As migration by the interstitial mechanism in HfZrO4 (Pc) (an ordered alloy, path: the lowest for long-range travel along one line, charge -1) was studied in r2SCAN meta-GGA (remark: not checked against measurements), where its diffusion energy barrier equals 0.64 eV.
the Pt vacancy on Pt-terminated I4/mmm Pt2Si(101) (ideal cut, lowest-energy termination) was studied in RPBE (remark: the same calculation in r2SCAN missed its lab check on pure metals' adatoms; this ideal face wouldn't be stable in equilibrium), where its migration barrier along [010] equals 0.98 eV and its migration energy Em for motion across [010] equals 1.13 eV.
Si-vacancy-assisted migration of Si-site Te in 4H-SiC (#186) (path: the lowest for long-range travel within one plane, charge -2) was studied in HSE06 hybrid DFT (remark: not checked against measurements), where its diffusion energy barrier equals 4.60 eV, its activation volume for migration (positive when the barrier increases with pressure) equals 5.6 Å3, its biaxial strain sensitivity of the activation energy for migration, (001) plane, tension positive equals -218 meV/%, its min. dE_m/dε over orientations (uniaxial stress ∥ [100], tensile ε > 0) equals -145 meV/% and its largest (most positive) strain coefficient of the migration energy among orientations, under uniaxial tension along [100] equals -11 meV/%.
Vacancy-mediated migration of Mo in ZrN (#225) (replacing zirconium, with a zirconium-site vacancy as its partner) was studied in PBEsol on r2SCAN geometries (remark: not checked against measurements; activation energies built on it missed their lab check), where its Em (3D) equals 4.12 eV and its E_saddle,max (solute hops) − E_min (solute–vacancy pair) equals 4.12 eV.
Within HSE06 hybrid DFT, Na migration by the interstitial mechanism in HfSiO4 (I41/amd) (path: the lowest for long-range travel along one line, charge +1) (remark: not checked against measurements) is found to have a diffusion energy barrier of 0.16 eV, an activation volume for migration (positive when the barrier increases with pressure) of 0.6 Å3, a biaxial strain sensitivity of the activation energy for migration, (001) plane, tension positive of -26 meV/% and a strain derivative of the migration barrier for uniaxial stress along [100] (tensile strain positive) of -12 meV/%.
Within DFT (PBEsol), N interstitial migration in C54-TiSi2 (path: the lowest for long-range travel along one line) (remark: not checked against measurements) is found to have a diffusion energy barrier of 0.86 eV.
Vacancy-mediated migration of Mo in Ti2CN (#141) (ordered compound, not a random alloy, X_Ti–V_Ti pair (X = migrating atom)) was studied in r2SCAN meta-GGA (remark: not checked against measurements; activation energies built on it missed their lab check), where its migration energy along [100] equals 4.63 eV, its upper limit on the migration energy for diffusion in all three dimensions equals 5.12 eV and its E_saddle,max (solute hops) − E_min (solute–vacancy pair) equals 4.63 eV.
Within r2SCAN meta-GGA, a native vanadium interstitial in VAl3 (#139) (D0_22 structure) (remark: this method missed its lab check on diffusion in compounds; a lower path may exist; uses lower magnetic states in which it wasn't relaxed) is found to have an in-plane migration energy Em (⊥ c) of 1.17 eV, a Q⊥c (formation plus migration), stoichiometric crystal at 300 °C of 6.45 eV, a migration barrier along c of 2.03 eV and a c-axis diffusion activation energy Q, E_f + Em, stoichiometric composition at 300 °C of 7.32 eV.
Within RPBE, diffusion of the W self-interstitial in bulk tetragonal WSi2 (remark: the same calculation in r2SCAN missed its lab check; a path might leave an antisite behind) is found to have an energy barrier for migration of 1.54 eV.
V migration by the vacancy mechanism in Au (Fm-3m) (path: the lowest for long-range travel, on Au's site, paired with a vacancy of Au) was studied in RPBE, where its diffusion energy barrier equals 1.02 eV.
Within r2SCAN meta-GGA, Ru-vacancy-assisted migration of Ru-site Mo in hcp Ru (path: the lowest for long-range travel) is found to have a diffusion energy barrier of 2.40 eV.
Within DFT (PBEsol), diffusion of the interstitial O in bulk CsCl-type RhAl (remark: not checked against measurements) is found to have an energy barrier for migration of 0.26 eV.
W migration by the vacancy mechanism in TaC (Fm-3m) (on Ta's site, paired with a vacancy of Ta) was studied in r2SCAN meta-GGA (remark: not checked against measurements; activation energies built on it missed their lab check), where its Em (3D) equals 4.99 eV and its E_saddle,max (solute hops) − E_min (solute–vacancy pair) equals 4.75 eV.
Within PBEsol on r2SCAN geometries, vacancy-mediated migration of Na in TaSi2 (#180) (replacing silicon, with a silicon-site vacancy as its partner) (remark: not checked against measurements; activation energies built on it missed their lab check) is found to have a migration energy along [001] of 1.42 eV, an upper limit on the migration energy for diffusion in all three dimensions of 1.57 eV and an E_saddle,max (solute hops) − E_min (solute–vacancy pair) of 0.09 eV.
diffusion of the interstitial H along the Σ19 (331)[1-10] symmetric tilt grain boundary in diamond-cubic Si (charge state +1) was studied in DFT (PBEsol) (remark: not checked against measurements; no finite-size charge correction), where its migration barrier along [1-10] equals 0.55 eV, its migration barrier along [11-6] equals 0.75 eV and its minimum migration barrier over directions, relative to the bulk value equals 0.24 eV.
Within RPBE, a missing Al atom in CaAl2 (#227) (remark: the same calculation in r2SCAN missed its lab check on diffusion in compounds) is found to have a diffusion energy barrier of 0.74 eV and a Q (formation plus migration), stoichiometric crystal at 300 °C of 1.93 eV.
In interstitial migration in wurtzite ZnO (#186) (path: the lowest for long-range travel within one plane, charge +3) was studied in HSE06 hybrid DFT (remark: depends on the cell's size; not checked against measurements), where its diffusion energy barrier equals 1.49 eV, its activation volume for migration (positive when the barrier increases with pressure) equals 1.0 Å3, its biaxial strain sensitivity of the activation energy for migration, (001) plane, tension positive equals 36 meV/%, its min. dE_m/dε over orientations (uniaxial stress ∥ [100], tensile ε > 0) equals -14 meV/% and its largest (most positive) strain coefficient of the migration energy among orientations, under uniaxial tension along [100] equals 28 meV/%.
Within RPBE, He interstitial migration in Cu (#225) (path: the lowest for long-range travel) is found to have a diffusion energy barrier of 0.06 eV.
the Si vacancy on Si/Zr-terminated CrB-type ZrSi(001) (ideal cut) was studied in RPBE (remark: the same calculation in r2SCAN missed its lab check on pure metals' adatoms; may depend on the cell's size; this ideal face wouldn't be stable in equilibrium), where its migration barrier along [100] equals 1.09 eV, its Arrhenius activation energy for diffusion (formation + migration) in direction [100], stoichiometric material at 300 °C equals 2.71 eV, its migration energy Em for motion across [100] equals 2.66 eV and its Arrhenius activation energy for diffusion (formation + migration) at right angles to [100], stoichiometric material at 300 °C equals 4.28 eV.
the Al adatom on La-terminated C15 Al2La(331) (ideal cut, lowest-energy termination) was studied in DFT (PBEsol) (remark: the same calculation in r2SCAN missed its lab check on pure metals' adatoms; a lower path may exist; this ideal face wouldn't be stable in equilibrium), where its migration energy Em for motion across [-110] equals 2.09 eV.
Within PBEsol on r2SCAN geometries, vacancy-mediated migration of Li in ScAl3 (#221) (replacing aluminum, with an aluminum-site vacancy as its partner) (remark: not checked against measurements; activation energies built on it missed their lab check) is found to have an Em (3D) of 1.03 eV and an E_saddle,max (solute hops) − E_min (solute–vacancy pair) of 0.67 eV.
Within r2SCAN meta-GGA, Ni migration by the vacancy mechanism in MgO (Fm-3m) (path: the lowest for long-range travel, on Mg's site, paired with a vacancy of Mg, charge -2) (remark: not checked against measurements) is found to have a diffusion energy barrier of 2.05 eV.
Ni interstitial migration in Ta2N (#162) was studied in RPBE on r2SCAN geometries (remark: not checked against measurements), where its in-plane migration barrier, (001) plane equals 1.94 eV, its Em (3D) equals 2.84 eV and its dissolution energy of Ni at the rate-limiting saddle point (reference: bulk nickel) equals 5.21 eV.
Ru interstitial migration in WN (#221) was studied in RPBE on r2SCAN geometries (remark: not checked against measurements; a lower path may be missing), where its Em (3D) equals 4.79 eV and its dissolution energy of Ru at the rate-limiting saddle point (reference: bulk ruthenium) equals 6.73 eV.
W interstitial migration in TiB2 (#191) was studied in RPBE on r2SCAN geometries (remark: not checked against measurements), where its in-plane migration barrier, (001) plane equals 1.54 eV, its upper limit on the migration energy for diffusion in all three dimensions equals 2.21 eV, its true interstitial energy above the ground-state configuration on a host lattice site equals 0.91 eV and its diffusion barrier between interstitial sites, excluding paths that rest on a host atom's site equals 0.63 eV.
Within r2SCAN meta-GGA, Ru-Al divacancy in Al3Ru2 (#139) (remark: this method missed its lab check on diffusion in compounds; uses lower magnetic states in which it wasn't relaxed) is found to have an in-plane migration energy Em (⊥ c) of 1.81 eV, a Q⊥c (formation plus migration), stoichiometric crystal at 300 °C of 5.44 eV and a diffusion barrier within the basal plane with the lowest metastable state along the pathway as the energy zero of 1.53 eV.
A native Zr interstitial in ZrSi2 (#63) was studied in DFT (PBEsol) (remark: the same calculation in r2SCAN missed its lab check on diffusion in compounds; a lower path may exist), where its energy barrier for migration in the a direction, Em equals 0.50 eV, its Qa (E_f + Em), stoichiometric crystal at 300 °C equals 6.76 eV, its Esp − E_unrec (∥ a), saddle point minus unreconstructed defect equals 0.50 eV, its activation energy for migration along [010] equals 3.98 eV, its activation energy for diffusion along b (formation + migration), stoichiometric crystal at 300 °C equals 10.24 eV and its Esp − E_unrec (∥ b), saddle point minus unreconstructed defect equals 3.98 eV.
Vacancy-mediated migration of Ni in ZrB2 (#191) (replacing zirconium, with a zirconium-site vacancy as its partner) was studied in RPBE on r2SCAN geometries (remark: not checked against measurements; an upper bound; a lower path may be missing; activation energies built on it missed their lab check), where its in-plane migration barrier, (001) plane equals 3.98 eV and its E_saddle,max (solute hops) − E_min (solute–vacancy pair) equals 0.81 eV.
diffusion of the Ni self-interstitial in bulk NiAl was studied in r2SCAN meta-GGA (remark: this method missed its lab check), where its energy barrier for migration equals 0.22 eV.
the Co vacancy on Si-terminated fluorite CoSi2(311) (non-reconstructed surface, lowest-γ termination) was studied in RPBE (remark: the same calculation in r2SCAN missed its lab check on pure metals' adatoms; a lower path may exist; a lower form of the defect may exist; may depend on the cell's size; this ideal face wouldn't be stable in equilibrium), where its migration barrier along [0-11] equals 0.90 eV.
Within RPBE on r2SCAN geometries, vacancy-mediated migration of Ru in Zr (#194) (replacing zirconium, with a zirconium-site vacancy as its partner) (remark: not checked against measurements) is found to have an in-plane migration barrier, (001) plane of 0.76 eV, an E_saddle,max (solute hops) − E_min (solute–vacancy pair) of 0.76 eV and a solute–vacancy binding energy (positive = attractive) of 0.19 eV.
Within r2SCAN meta-GGA, a missing Al atom in LuAl2 (#227) (remark: this method missed its lab check on diffusion in compounds) is found to have a diffusion energy barrier of 0.85 eV and a Q (formation plus migration), stoichiometric crystal at 300 °C of 2.55 eV.